Calculations on a thin (001)-oriented layer of MgZnO2 (≈12-Å-thick layer, film plane {110} in the underlying cubic frame, outermost Zn exchanged for Cd) with DFT (LDA) yield an electron affinity (EA) of 4.12 eV.
Calculations on Mn3ReAl2 (Amm2) with DFT-PBEsol (remark: doubtful: it relaxed to a cell whose proportions differ from the given one's by over 8%) yield a near-Fermi-level density of states (DOS, window half-width ≈ 0.4 eV) of 0.688 states/eV per atom, a modulus of rigidity (Hill average) of 138.4 GPa, an E_Hill of 347.0 GPa, a highest Gamma-point phonon wavenumber of the calculated cell of 387.4 cm^-1, an alloy formation enthalpy from the I4/mmm parent compounds Mn2Al and Re2Al of 19.80 meV per atom and a VRH Poisson's ratio of 0.254.
With PBEsol+SOC, we obtain for a neutral vacancy on the germanium sublattice (VGe) in CdIn2GeN4 (I-42m) (supercell size: 32 atoms) a net spin magnetisation per cell of 3.924 Bohr magnetons, a largest atomic spin magnetic moment of 0.558 Bohr magnetons and a max. abs. orbital moment on a single atom of 0.003 Bohr magnetons.
Calculations on a sheet of InGa3TeSe3 (Cm) (2 layers) with DFT (LDA) yield an average electron effective mass of 0.13 m_0.
Calculations on a thin (11-20)-oriented layer of Ba2AuCu (around 9 angstroms thick, outermost gold swapped out for mercury) with DFT-HSE06 yield a work function φ of 2.62 eV.
Calculations on WRuO4 (Cmmm) with DFT (LDA) yield a near-Fermi-level density of states (DOS, window half-width ≈ 0.4 eV) of 0.501 states/eV per atom.
With r²SCAN+SOC, we obtain for the (100) surface of Sr4Sb2N (I4/mmm) (10.0 Å film) a near-Fermi-level density of states (DOS, window half-width ≈ 0.2 eV) of 0.935 states/eV per atom.
Calculations on a (1 0 0)-oriented surface of LiVF6 (C2/m) (11.3 Å thick film) with DFT-PBEsol yield an ionisation energy of 9.72 eV.
With DFT-PBEsol, we obtain for the (001) surface of MgY2 (Cmcm) (8.1 Å film) a near-Fermi-level density of states (DOS, window half-width ≈ 0.2 eV) of 1.506 states/eV per atom.
Calculations on Ag substituting for Bi in Sc5SnBi4 (I4/m) (1 in 12) with DFT-r2SCAN yield a cell length a of 9.457 Å, a unit-cell edge length c of 5.979 Å, a mean dopant–neighbour distance over the 6 closest atoms of 3.093 Å and an atomic volume change ΔΩ/Ω0 of -0.432 %.
With DFT-PBEsol, we obtain for a neutral vacancy on the gallium sublattice (VGa) (next to 4 Al, 6 Ga and 2 Y) in YGa4Al (Pmma) (supercell size: 48 atoms) a near-Fermi-level density of states (DOS, window half-width ≈ 0.4 eV) of 0.376 states/eV per atom.
Calculations on ErOs2Si2 (I4/mmm) with DFT-r2SCAN yield a magnetization M of 0.61 Bohr magnetons per atom.
Calculations on Pb2SiGeO6 (Fm-3m) with vdW-DF yield a θD from elastic constants of 477.3 K.
With DFT-HSE06, we obtain for BaBiBO4 (C2/m) an E_f of -2.24 eV/atom.
Calculations on ZrPtNi4 (F-43m) with DFT (LDA) yield a near-Fermi-level density of states (DOS, window half-width ≈ 0.4 eV) of 1.165 states/eV per atom.
With rev-vdW-DF2, we obtain for Si substituting for As in Al4N2PAs (P3m1) (1 in 4) (remark: doubtful: it includes the strain energy of another functional's geometry) a substitution energy of 1.04 eV.
Calculations on a thin (100)-oriented layer of Mg4CuZn (around 13 angstroms thick, outermost magnesium swapped out for indium) with DFT-PBEsol yield a work function φ of 4.18 eV.
Calculations on a two-dimensional (2D) nanosheet of Zr2Se3Te with DFT-HSE06 yield a computed widest gap in the density of states around EF of 0.864 eV and a computed energy separation between the highest filled and lowest empty states of 0.864 eV.
With BEEF-vdW, we obtain for neutral interstitial carbon (C_i) in BaSn2Ge2 (I4/mmm) (vs. pure elements, 25 atoms/cell) (remark: doubtful: it includes the strain energy of another functional's geometry) an energy of formation of 2.54 eV.
With DFT-r2SCAN, we obtain for Ba3Sr3Ta2N6 (Pm) an E_f of -1.06 eV/atom.
Calculations on an yttrium dopant on a barium site (YBa) in BaGaBO3F2 (P6_3/m) (substituted fraction x = 1/6) with BLYP yield a computed widest gap in the density of states around EF of 4.863 eV and a computed energy separation between the highest filled and lowest empty states of 0.000 eV.
Calculations on a neutral native indium interstitial (In_i) in InAlS3 (P6_3/mmc) (vs. pure elements, 30 atoms/cell) with PET-OMat-S (machine-learned potential) yield an energy of formation of 1.67 eV.
With DFT-HSE06, we obtain for a neutral vacancy on the palladium sublattice (VPd) (site 3 of 5) in WPd12In3 (P4/mmm) (vs. pure elements, 32 atoms/cell) (remark: doubtful: it includes the strain energy of another functional's geometry) an energy of formation of 1.52 eV.
With HISS, we obtain for a (1 1 0)-oriented surface of CoPd4Al5 (P4/mmm) (6.3 Å thick film) a magnetization M of 0.15 Bohr magnetons per atom.